{"formula": "(Dy, Ta) co-doped anatase TiO2 (1 Dy_Ti + 1 Ta_Ti in 8 f.u.)", "case": "space group P1, fully optimized lattice, most stable atomic arrangement found, axes referred to ideal anatase with a ≤ b", "xc": "r2SCAN+rVV10", "remark": "not checked against measurements; functionals disagree on whether it's polar; includes local shifts around the defects", "avg. Ti polar shift ∥ a [Å]": 0.005, "average polar displacement of Ti along b [Å]": 0.016, "average polar displacement of Ti along c [Å]": 0.059}
{"formula": "perovskite SrTiO3", "case": "(111) film clamped to the lattice of BaSnO3, space group Cc, pseudocubic axes a ≤ b ≤ c", "xc": "GGA-PBEsol", "remark": "not checked against measurements; omits the quantum motion that keeps real SrTiO3 non-polar", "avg. Ti polar shift ∥ a [Å]": 0.179, "average polar displacement of Ti along b [Å]": 0.147, "average polar displacement of Ti along c [Å]": 0.147}
{"formula": "perovskite SrTiO3 with 1 Ca for Sr in 8 formula units", "case": "stress-free, space group P1, pseudocubic axes a ≤ b ≤ c", "xc": "GGA-PBEsol", "remark": "not checked against measurements; functionals disagree on whether it's polar; omits the quantum motion that keeps real SrTiO3 non-polar; includes local shifts around the defects", "avg. Ti polar shift ∥ a [Å]": 0.055, "average polar displacement of Ti along b [Å]": 0.057, "average polar displacement of Ti along c [Å]": 0.012}
{"formula": "TiO2:Zn,Ta (rutile, 2 Zn_Ti + 4 Ta_Ti in 12 f.u.)", "case": "lowest arrangement found, stress-free, space group Cmm2, the ideal rutile cell's axes a ≤ b", "xc": "GGA-PBEsol", "remark": "not checked against measurements; undoped rutile TiO2 comes out much too soft; includes local shifts around the defects", "avg. Ti polar shift ∥ a [Å]": 0.000, "average polar displacement of Ti along b [Å]": 0.000, "average polar displacement of Ti along c [Å]": 0.051, "ionic polarization calculated from formal charges [μC/cm²]": 5.1}
{"formula": "perovskite SrTiO3 with 2 Y for Ti and 1 O vacancy in 4 formula units", "case": "lowest arrangement found, stress-free, space group Pm, pseudocubic axes a ≤ b ≤ c", "xc": "r2SCAN+rVV10", "remark": "not checked against measurements; omits the quantum motion that keeps real SrTiO3 non-polar; includes local shifts around the defects", "avg. Ti polar shift ∥ a [Å]": 0.030, "average polar displacement of Ti along b [Å]": 0.056, "average polar displacement of Ti along c [Å]": 0.000, "ionic polarization calculated from formal charges [μC/cm²]": 2.3}
{"formula": "(Al, P) co-doped anatase TiO2 (1 Al_Ti + 1 P_Ti in 16 f.u.)", "case": "space group P1, fully optimized lattice, most stable atomic arrangement found, axes referred to ideal anatase with a ≤ b", "xc": "GGA-PBEsol", "remark": "not checked against measurements; includes local shifts around the defects", "avg. Ti polar shift ∥ a [Å]": 0.009, "average polar displacement of Ti along b [Å]": 0.006, "average polar displacement of Ti along c [Å]": 0.006}
{"formula": "perovskite SrTiO3 with 1 In for Ti and 1 interstitial H in 4 formula units", "case": "lowest arrangement found, stress-free, space group P1, pseudocubic axes a ≤ b ≤ c", "xc": "GGA-PBEsol", "remark": "not checked against measurements; omits the quantum motion that keeps real SrTiO3 non-polar; includes local shifts around the defects", "avg. Ti polar shift ∥ a [Å]": 0.009, "average polar displacement of Ti along b [Å]": 0.032, "average polar displacement of Ti along c [Å]": 0.119}
{"formula": "anatase-type TiO2 containing 1 interstitial H and 1 Ti-site Al for every 16 formula units", "case": "space group P1, fully optimized lattice, most stable atomic arrangement found, axes referred to ideal anatase with a ≤ b", "xc": "DFT-LDA", "remark": "not checked against measurements; includes local shifts around the defects", "avg. Ti polar shift ∥ a [Å]": 0.009, "average polar displacement of Ti along b [Å]": 0.008, "average polar displacement of Ti along c [Å]": 0.016, "ionic polarization calculated from formal charges [μC/cm²]": 2.4}
{"formula": "Zr-substituted perovskite SrTiO3 (1 Zr on Ti sites per 4 formula units)", "case": "(001) film commensurately strained to SrVO3, P4 symmetry, pseudocubic coordinates with a ≤ b", "xc": "DFT-LDA", "remark": "not checked against measurements; for one orientation of the dopants; omits the quantum motion that keeps real SrTiO3 non-polar; includes local shifts around the defects", "avg. Ti polar shift ∥ a [Å]": 0.000, "average polar displacement of Ti along b [Å]": 0.000, "average polar displacement of Ti along c [Å]": 0.118}
{"formula": "rutile TiO2 with 2 Al_Ti and 1 V_O per 16-f.u. cell", "case": "(101) epilayer commensurately strained on MoO2, most stable atomic arrangement identified, sp. gr. P1, crystallographic axes of ideal rutile", "xc": "r2SCAN+rVV10", "remark": "not checked against measurements; the rutile cell can't hold a distortion that may lower it; for one orientation of the dopants; undoped rutile TiO2 comes out much too soft; includes local shifts around the defects", "avg. Ti polar shift ∥ a [Å]": 0.007, "average polar displacement of Ti along b [Å]": 0.013, "average polar displacement of Ti along c [Å]": 0.045}
{"formula": "perovskite SrTiO3 with 3 Ba for Sr in 4 formula units", "case": "lowest arrangement found, (001) film at +3% biaxial strain, space group Pmm2, pseudocubic axes a ≤ b", "xc": "GGA-PBEsol", "remark": "not checked against measurements; for one orientation of the dopants; omits the quantum motion that keeps real SrTiO3 non-polar; includes local shifts around the defects", "avg. Ti polar shift ∥ a [Å]": 0.172, "average polar displacement of Ti along b [Å]": 0.172, "average polar displacement of Ti along c [Å]": 0.000}
{"formula": "rutile TiO2 with 2 Al_Ti and 1 V_O per 8-f.u. cell", "case": "lowest-energy arrangement considered, +2% biaxial epitaxial strain, (110) film, space group Cm, No. 8, ideal rutile axes ordered a ≤ b", "xc": "r2SCAN+rVV10", "remark": "not checked against measurements; undoped rutile TiO2 comes out much too soft; includes local shifts around the defects", "avg. Ti polar shift ∥ a [Å]": 0.022, "average polar displacement of Ti along b [Å]": 0.022, "average polar displacement of Ti along c [Å]": 0.096}
{"formula": "perovskite CaTiO3 supercell of 8 formula units with 2 Ti replaced by Sc and 1 O removed", "case": "lowest-energy config. found, stress = 0, SG P1, pseudocubic a ≤ b ≤ c", "xc": "GGA-PBEsol", "remark": "not checked against measurements; includes local shifts around the defects", "avg. Ti polar shift ∥ a [Å]": 0.052, "average polar displacement of Ti along b [Å]": 0.028, "average polar displacement of Ti along c [Å]": 0.060}
{"formula": "perovskite-type SrTiO3/CaZrO3 superlattice with (111) interfaces", "case": "1 and 1 cation planes in turn, stress-free, space group Pc, pseudocubic axes a ≤ b ≤ c", "xc": "DFT-LDA", "remark": "not checked against measurements; omits the quantum motion that keeps real SrTiO3 non-polar", "avg. Ti polar shift ∥ a [Å]": 0.001, "average polar displacement of Ti along b [Å]": 0.009, "average polar displacement of Ti along c [Å]": 0.009}
{"formula": "Ba-substituted perovskite SrTiO3 (4 Ba on Sr sites per 8 formula units)", "case": "one quasi-random cell, (001) film clamped to the lattice of SrRuO3, space group P42mc, pseudocubic axes a ≤ b", "xc": "GGA-PBEsol", "remark": "not checked against measurements; for one orientation of the dopants; omits the quantum motion that keeps real SrTiO3 non-polar; includes local shifts around the defects", "avg. Ti polar shift ∥ a [Å]": 0.000, "average polar displacement of Ti along b [Å]": 0.000, "average polar displacement of Ti along c [Å]": 0.142}
{"formula": "8-formula-unit perovskite BaTiO3 cell containing 2 La in place of Ba and 1 vacant Ba site", "case": "zero-stress geometry with Cm symmetry, lowest-energy atomic arrangement found, axes chosen so that apc ≤ bpc ≤ cpc", "xc": "DFT-LDA", "remark": "not checked against measurements; functionals disagree on how polar it is; includes local shifts around the defects", "avg. Ti polar shift ∥ a [Å]": 0.036, "average polar displacement of Ti along b [Å]": 0.022, "average polar displacement of Ti along c [Å]": 0.022}
{"formula": "a (110) superlattice of rutile TiO2 and SnO2", "case": "1 and 1 cation planes in turn, stress-free, space group Pm, the ideal rutile cell's axes a ≤ b", "xc": "GGA-PBEsol", "remark": "not checked against measurements; undoped rutile TiO2 comes out much too soft", "avg. Ti polar shift ∥ a [Å]": 0.135, "average polar displacement of Ti along b [Å]": 0.135, "average polar displacement of Ti along c [Å]": 0.050}
{"formula": "rutile TiO2 with 1 Al for Ti and 1 F for O in 16 formula units", "case": "lowest arrangement found, stress-free, space group Cm, the ideal rutile cell's axes a ≤ b", "xc": "r2SCAN+rVV10", "remark": "not checked against measurements; undoped rutile TiO2 comes out much too soft; includes local shifts around the defects", "avg. Ti polar shift ∥ a [Å]": 0.014, "average polar displacement of Ti along b [Å]": 0.014, "average polar displacement of Ti along c [Å]": 0.016}
{"formula": "8-formula-unit perovskite BaTiO3 cell containing 1 Ti in place of Ba and 1 vacant Ba site", "case": "Pm-symmetry configuration, lowest in energy of those found, stress σ = 0, pseudocubic directions with c ≥ b ≥ a", "xc": "GGA-PBEsol", "remark": "not checked against measurements; includes local shifts around the defects", "avg. Ti polar shift ∥ a [Å]": 0.000, "average polar displacement of Ti along b [Å]": 0.065, "average polar displacement of Ti along c [Å]": 0.445}
{"formula": "rutile TiO2 with 2 La_Ti and 1 V_O per 8-f.u. cell", "case": "lowest-energy configuration found, (001) film under +2% biaxial strain, space group P1, ideal rutile axes with a ≤ b", "xc": "r2SCAN+rVV10", "remark": "not checked against measurements; the rutile cell is partly reconstructed; undoped rutile TiO2 comes out much too soft; includes local shifts around the defects", "avg. Ti polar shift ∥ a [Å]": 0.033, "average polar displacement of Ti along b [Å]": 0.036, "average polar displacement of Ti along c [Å]": 0.036, "ionic polarization calculated from formal charges [μC/cm²]": 6.5}
{"formula": "(Y, Al) co-substituted perovskite SrTiO3 (1 Y on Sr sites and 1 Al on Ti sites per 8 formula units)", "case": "space group P1, single quasi-random configuration, relaxed stress-free cell, referred to pseudocubic axes a ≤ b ≤ c", "xc": "DFT-LDA", "remark": "not checked against measurements; omits the quantum motion that keeps real SrTiO3 non-polar; includes local shifts around the defects", "avg. Ti polar shift ∥ a [Å]": 0.011, "average polar displacement of Ti along b [Å]": 0.025, "average polar displacement of Ti along c [Å]": 0.037}
{"formula": "perovskite SrTiO3", "case": "(001) film clamped to the lattice of SrRuO3, space group P1, pseudocubic axes a ≤ b", "xc": "DFT-LDA", "remark": "not checked against measurements; functionals disagree on how polar it is; its symmetry isn't settled; omits the quantum motion that keeps real SrTiO3 non-polar", "avg. Ti polar shift ∥ a [Å]": 0.037, "average polar displacement of Ti along b [Å]": 0.009, "average polar displacement of Ti along c [Å]": 0.004}
{"formula": "a (100) superlattice of rutile TiO2 and ZrO2", "case": "1 and 3 cation planes in turn, stress-free, space group P2, the ideal rutile cell's axes", "xc": "DFT-LDA", "remark": "not checked against measurements; undoped rutile TiO2 comes out much too soft", "avg. Ti polar shift ∥ a [Å]": 0.000, "average polar displacement of Ti along b [Å]": 0.000, "average polar displacement of Ti along c [Å]": 0.272}
{"formula": "rutile TiO2 with 1 Zn for Ti and 1 O vacancy in 16 formula units", "case": "lowest arrangement found, stress-free, space group Cm, the ideal rutile cell's axes a ≤ b", "xc": "r2SCAN+rVV10", "remark": "not checked against measurements; undoped rutile TiO2 comes out much too soft; includes local shifts around the defects", "avg. Ti polar shift ∥ a [Å]": 0.022, "average polar displacement of Ti along b [Å]": 0.022, "average polar displacement of Ti along c [Å]": 0.044}